Crystal & Case & Theory & Remark & σ_ion (total, electron impact, 70 eV) [Å²] & σ_ion (total, electron impact, 100 eV) [Å²] & σ_ion (total, electron impact, 200 eV) [Å²] & σ_ion (total, electron impact, 500 eV) [Å²] & σ_ion (total, electron impact, 1000 eV) [Å²] \\
\hline
gaseous VO(NH2)3 & name: triamidooxovanadium & binary-encounter-Bethe (BEB) theory on G0W0 levels//ωB97X-D3(BJ) & not checked against measurements & 14.1 & 14.0 & 11.6 & 7.07 & 4.35 \\
gaseous Hf(NH2)2(NMe2)2 & name: diamidobis(dimethylamido)hafnium & binary-encounter-Bethe (BEB) theory on G0W0 levels//ωB97X-D3(BJ) & not checked against measurements & 28.8 & 27.9 & 22.1 & 12.9 & 7.81 \\
gaseous AlMe2(NC4H8) & name: dimethyl(pyrrolidino)aluminium & binary-encounter-Bethe (BEB) theory on Hartree-Fock orbitals with an ωB97M-V threshold & not checked against measurements & 21.1 & 20.4 & 16.0 & 9.32 & 5.62 \\
gaseous TiCp2Me2 & name: bis(cyclopentadienyl)dimethyltitanium & binary-encounter-Bethe (BEB) theory on G0W0 levels//ωB97X-D3(BJ) & not checked against measurements & 35.9 & 34.6 & 27.1 & 15.8 & 9.54 \\
gaseous Si(NCO)3 & name: tris(isocyanato)silicon & binary-encounter-Bethe (BEB) theory on G0W0 levels//ωB97X-D3(BJ) & not checked against measurements & 15.7 & 16.0 & 13.5 & 8.29 & 5.13 \\
gaseous In(NHMe)3 & name: tris(methylamido)indium & binary-encounter-Bethe (BEB) theory on G0W0 levels//ωB97X-D3(BJ) & not checked against measurements & 22.2 & 21.7 & 17.5 & 10.5 & 6.40 \\
gaseous CH2SiH3 & name: silylmethyl radical & binary-encounter-Bethe (BEB) theory on G0W0 levels//ωB97X-D3(BJ) & not checked against measurements & 7.42 & 6.98 & 5.26 & 2.96 & 1.76 \\
gaseous S3 & name: trisulfur & binary-encounter-Bethe (BEB) theory on G0W0 levels//ωB97X-D3(BJ) & not checked against measurements & 11.3 & 10.5 & 7.76 & 4.31 & 2.55 \\